Simulation summary

anatase TiO2 (I41/amd) with Si on 3.12% of the Ti sites (9.1×10²⁰ cm⁻³), periodic array of neutral dopants, at the undoped r2SCAN lattice, no spin-orbit coupling
functional: LAK on r2SCAN geometries
remark: not checked against measurements
shift of the valence band edge on doping (aligned at the host's cores): 0.025 eV
spectral weight kept by the valence band edge: 98 %
share of the valence band edge on Si: 0.0 %
shift of the conduction band edge on doping (aligned at the host's cores): 0.036 eV
spectral weight kept by the conduction band edge: 95 %
share of the conduction band edge on Si: 0.0 %

AlAs (space group F-43m) doped with Cd to 1.4×10²¹ cm⁻³ (6.25% substitution of Al), neutral dopants in a periodic supercell, undoped r2SCAN lattice parameters, without SOC
functional: HSE06 on r2SCAN geometries
remark: not checked against measurements
shift of the valence band edge on doping (aligned at the host's cores): 0.210 eV
spectral weight kept by the valence band edge: 84 %
share of the valence band edge on Cd: 5.9 %
shift of the conduction band edge on doping (aligned at the host's cores): 0.095 eV
spectral weight kept by the conduction band edge: 97 %
share of the conduction band edge on Cd: 3.1 %